Calculated properties

* Pd2ZrTe3 [P2_1/m, #11]: r2SCAN+rVV10 mean interband ε2 from 800 to 2500 nm 17
* Ba2CrSbO6 [Fm-3m, #225]: r2SCAN+U mean electron effective mass 0.59 m_e
* FrFeF6 [R-3m, #166]: r2SCAN+U mean electron effective mass 27.00 m_e
* LaAuZn11 [C2/m, #12]: DFT (r2SCAN) resistivity times mean free path along worst axis 21.3 ×10⁻¹⁶ Ω m²